Computed values

BaCdSbF(100) in P4/nmm, 7.0 Å film
functional: rev-vdW-DF2
electron affinity χ: 3.04 eV

BaLiTeF(100) in P4/nmm, 8.9 Å film
functional: PBEsol
electron affinity χ: 1.90 eV

WMoO6 in Pmn21, freestanding sheet, 1 layer
functional: PBE
remark: doubtful
electron affinity χ: 7.12 eV

In2SiS(11-20) in R3m, 6.4 Å film
functional: r²SCAN+rVV10
electron affinity χ: 4.59 eV

LiCl in P63mc, (11-20) surface, 7.9 Å film
functional: PBE+D3(BJ)
electron affinity χ: 1.74 eV

ScAlN2(110) in P4/mmm, 8.7 Å film
functional: HSEsol
electron affinity χ: 1.89 eV

Na2MgCl4(100) in Pbam, 17.2 Å film
functional: PBEsol
electron affinity χ: 2.76 eV

α-stannous oxide in P4/nmm, freestanding sheet, 5 layers
functional: r²SCAN+D3(BJ)
electron affinity χ: 3.99 eV
experiment: SnO (P4/nmm): electron affinity 3.8 eV (printed film about 4 nm thick, UPS)

Li3Al2GaO6(10-10) in P31m, 13.9 Å film
functional: HSE06@PBE
electron affinity χ: 3.72 eV

yttrium orthoaluminate(11-20) in R-3c, 5.3 Å film
functional: PBE
electron affinity χ: 2.32 eV

Ga5PAs4 in R3m, (11-20) surface, 4.0 Å film
functional: PBE
electron affinity χ: 3.70 eV

Sn2GeSeTe2 in P3m1, (11-20) surface, 8.7 Å film
functional: HSE06@PBE
electron affinity χ: 3.87 eV

InGaS2(100) in Pmn21, 3.8 Å film
functional: PBEsol
electron affinity χ: 4.47 eV

Ga4SeS3 in Cm, freestanding sheet, 1 layer
functional: rev-vdW-DF2
remark: doubtful
electron affinity χ: 4.05 eV

Zr2SnPtS8 in C2/m, freestanding sheet, 1 layer
functional: PBE+D3(BJ)
electron affinity χ: 5.41 eV

KO3Br(11-20) in R3m, 9.1 Å film
functional: PBE+D3(BJ)
electron affinity χ: 2.45 eV

KYS2(11-20) in R-3m, 10.1 Å film
functional: HSE06
electron affinity χ: 2.00 eV

chalcopyrite zinc tin phosphide(110), 4.0 Å film
functional: PBE
electron affinity χ: 4.14 eV
experiment: ZnSnP2 (chalcopyrite, I-42d): electron affinity 4.25 eV

Ge2STe(010) in Cm, 6.0 Å film
functional: HSE06@PBE
electron affinity χ: 4.04 eV

Zn5S3SeTe(100) in Imm2, 6.0 Å film
functional: PBE
electron affinity χ: 3.77 eV

α-MoCl3 in C2/m, sheet, 2 layers
functional: LDA
electron affinity χ: 5.20 eV

AlGa3N4(010) in Cm, 4.8 Å film
functional: HSE06@PBE
electron affinity χ: 3.83 eV

O3-type sodium chromium disulfide(11-20) in R-3m, 8.8 Å film
functional: BLYP
electron affinity χ: 3.67 eV

FeOCl-type zirconium nitride bromide, freestanding sheet, 3 layers
functional: r²SCAN+D3(BJ)
electron affinity χ: 4.47 eV

indium(III) sulfide in R-3m, freestanding sheet, 1 layer
functional: r²SCAN+D4
electron affinity χ: 5.75 eV

Ga2AlSbAs2(100) in Imm2, 4.1 Å film
functional: RPBE
electron affinity χ: 3.49 eV

rhombohedral germanium monotelluride(11-20), 8.3 Å film
functional: HSE06@PBE
electron affinity χ: 3.88 eV
experiment: GeTe (R3m): electron affinity 4.2 eV (2e+20 carriers per cm³, from Al-Al2O3-GeTe junction, tunnelling)

magnesium antimonate(100) in P42/mnm, 9.4 Å film
functional: HSEsol
electron affinity χ: 6.13 eV

theta-aluminum oxide(100), 11.6 Å film
functional: HSE06@PBE
electron affinity χ: 2.22 eV
experiment: Al2O3 (amorphous): electron affinity 3 eV

MoSSe in P-3m1, freestanding sheet, 2 layers
functional: PBE+D3(BJ)
electron affinity χ: 4.56 eV

YScInN3(110) in I4mm, 9.5 Å film
functional: PBE
electron affinity χ: 2.94 eV

B-tantala(001), 5.4 Å film
functional: HSE06@PBE
electron affinity χ: 4.16 eV
experiment: Ta2O5 (phase not stated): electron affinity 3.3 eV